First-principles data

Task: estimate the PW91 result for LuGa2AlO6 in R3, no. 146.
Answer: computed lowest direct bandgap 3.396 eV

Q: What does r2SCAN meta-GGA give for 4H-SiC in P63mc (remark: doubtful: it includes the strain energy of another functional's geometry)?
A: The energy difference ΔE with respect to the R3m phase is -522.3 meV atom⁻¹.

Q: What does LAK give for GeSiCSn in Pmm2?
A: The computed E_gap is 0.00 eV.

Task: estimate the r2SCAN meta-GGA result for AuCr2RuO4 in C2/m, no. 12 (remark: not the ground state).
Answer: net magnetic moment μ 1.02 Bohr magnetons per atom

Q: What does GW (G₀W₀@PBE) give for NaBiSe2 in R-3m, no. 166?
A: The computed lowest direct bandgap is 1.841 eV.

Task: estimate the HSE06@PBE result for Ga3AlN4 in Cm, no. 8.
Answer: computed E_gap 3.48 eV
In the lab, Al0.25Ga0.75N (alloy) shows an optical gap of 4.2 eV (film, nanostructure, 10 K, approximate absorption edge, waveguide layer in GaN quantum dot heterostructure, photoluminescence excitation).

Q: What does GGA-PBE give for BaMg2Bi2 in P-3m1, no. 164?
A: The computed E_gap is 0.70 eV.

Q: What does HSE06@PBE give for InGaAl2O6 in Cm, no. 8 (+4.5% (100) biaxial strain)?
A: The computed E_gap is 4.18 eV.